DFT results

With PBEsol, we obtain for N_O (site 4 of 4) in monazite-type CaSeO4 (1 in 16) a ΔE_sub of 4.77 eV. Calculations on zirconium zinc indium carbide (Zr4ZnInC2) [P-6m2, No. 187] with PBEsol yield a density of states within about 0.4 eV of the Fermi energy of 0.571 states/eV per atom. Calculations on the (11-20) surface of AlBN2 [R3m] (7.1 Å film) with r2SCAN yield an electron affinity of 2.42 eV. Calculations on In2Ga2AlAs3Sb2 [Cm, No. 8] with MACE-MPA-0+D3(BJ) (machine-learned potential) yield a formation energy from the elements of -0.17 eV atom⁻¹. Calculations on intermetallic Hf6MnZn5 [Immm, No. 71] with PBEsol yield a lattice parameter along the a axis of 4.582 Å, a lattice constant b of 6.499 Å and a c-axis length of 13.66 Å. Calculations on the (110) surface plane of zirconium titanium chromium nitride (Zr2Ti2CrN5) [I4mm, No. 107] (8.7 Å film) with MS-B86bl (remark: not the ground state) yield a density of states within about 0.2 eV of the Fermi energy of 0.307 states/eV per atom, a degree of spin polarisation around E_F of -19.97 % and a maximum site-projected spin moment of 3.351 μB. With AM05, we obtain for Ni substituting for Pd (12-fold site) in YPd5Si [P4/mmm] (1 in 20) a density of states within about 0.4 eV of the Fermi energy of 0.203 states/eV per atom. Calculations on Cu_i⁰ in barium strontium gallium oxide (BaSrGa4O8) [P-31m, No. 162] (42-atom cell) with HSE06 yield a calculated widest DOS gap near the Fermi level E_F of 3.183 eV and a calculated E_LUMO − E_HOMO of 0.000 eV. Calculations on Nb substituting for La in tetragonal LaVO4 [I41/amd] (1 in 6) with SG4 yield a ΔE_sub of 5.70 eV. Calculations on a neutral Co vacancy in CaCoC2O6 [R-3] (40-atom cell) with r2SCAN+rVV10 yield a net spin magnetic moment per cell of 11 μB and a maximum site-projected spin moment of 3.000 μB. With r2SCAN+D3(BJ), we obtain for AgZn7Ga4 [P-3m1] a density of states within about 0.4 eV of the Fermi energy of 0.286 states/eV per atom. With r2SCAN, we obtain for a film with its surfaces parallel to the (110) planes of intermetallic HfPtPb (about 11 Å thick, with Si for the outermost Pb) a density of states within about 0.2 eV of the Fermi energy of 0.313 states/eV per atom. With mBEEF, we obtain for V_Pt⁰ in platinum palladium silver boride (PtPdAgB) [R3m, No. 160] (28-atom cell, from the pure elements) (remark: doubtful: it includes the strain energy of another functional's geometry) a formation enthalpy of 1.29 eV. Calculations on an intermetallic Rh2Pd(100) slab [I4/mmm, No. 139] (6.7 Å film) with r2SCAN yield a surface energy σ of 2.31 J m⁻². With r2SCAN, we obtain for La4Ag6CuNi [Fmm2] a ρ of 7.758 g/cm³, a mean nearest-neighbour distance of 2.784 Å, a lattice parameter along the a axis of 7.549 Å, a lattice constant b of 9.452 Å, a c-axis length of 15.90 Å and a mean bond length at the Cu site for 3-fold coordination of 2.628 Å. With HSE06, we obtain for Zn_Al in indium gallium aluminum nitride (In3GaAl2N6) [C2, No. 5] (1 in 8) (remark: doubtful: a missing or small moment may come from starting with too little spin, or none) a calculated widest DOS gap near the Fermi level E_F of 1.780 eV and a calculated E_LUMO − E_HOMO of 0.000 eV. With r2SCAN+SOC, we obtain for Pb substituting for Ag in Y4Ag [I4/m] (1 in 5) a ΔE_sub of -0.76 eV. With SevenNet-0 (machine-learned potential), we obtain for intermetallic Ru2CoNi2Al3 [R3m, No. 160] a formation energy from the elements of -0.49 eV atom⁻¹. With HSE06, we obtain for the (100) surface of KScRu2O6 [Imm2] (11.3 Å film) a net magnetization of 0.40 μ_B/atom. Calculations on a film with its surfaces parallel to the (001) planes of hafnium vanadium carbide (Hf4VC5) (about 11 Å thick ({100} on the underlying cubic axes)) with PBEsol+DMFT yield a maximum dynamically screened moment of a d shell in the paramagnetic state of 0.182 μB, a maximum instantaneous local moment of a d shell of 1.756 μB and a mass enhancement factor of 1.131. With HSE06, we obtain for C substituting for Sn (site 4 of 6) in SiSn [Pmm2] (4.17% C) a calculated widest DOS gap near the Fermi level E_F of 0.267 eV and a calculated E_LUMO − E_HOMO of 0.267 eV. With r2SCAN, we obtain for indium aluminum antimonide (In5Al2Sb7) [Imm2, No. 44] a lattice parameter along the a axis of 4.557 Å, a lattice constant b of 31.88 Å and a c-axis length of 6.440 Å. With HSE06, we obtain for the (11-20) surface plane of magnesium lanthanum tin oxide (MgLa2SnO6) [R-3, No. 148] (8.5 Å film) a surface energy σ of 1.11 J m⁻². With HISS, we obtain for the (100) surface of YSc4AlN6 [C2/m] (4.7 Å film) (remark: doubtful: the cell's symmetry or starting geometry may have kept it from a lower structure) a calculated E_g^dir of 0.277 eV.